Simulation summary

[PET-MAD-S 1.6 (machine-learned potential)] ZrPtSi2 (Pmn21): lowest zone-centre optic mode frequency (negative when imaginary) = 101.9 cm^-1
[DFT-PBE] ordered Li2S0.5Se0.5 (R-3m, rhombohedral): lowest zone-centre optic mode frequency (negative when imaginary) = 111.3 cm^-1
[SevenNet-0 (machine-learned potential)] LaSi2TaO8 (I-4m2): lowest zone-centre optic mode frequency (negative when imaginary) = 105.6 cm^-1
[PET-MAD-S 1.6 (machine-learned potential)] SnGe4Si (P3m1, trigonal): lowest zone-centre optic mode frequency (negative when imaginary) = 46.71 cm^-1
[DFT-PBEsol] TaW6 (Fmmm): lowest zone-centre optic mode frequency (negative when imaginary) = 55.89 cm^-1
[DFT-PBE] TiMoC (P3m1): lowest zone-centre optic mode frequency (negative when imaginary) = 171.1 cm^-1
[PBE+D3(BJ)] MoPI (P63mc, hexagonal): lowest zone-centre optic mode frequency (negative when imaginary) = 44.20 cm^-1
[DFT-PBE] ordered Zr1.5Ti0.5N (Amm2, orthorhombic): lowest zone-centre optic mode frequency (negative when imaginary) = 56.90 cm^-1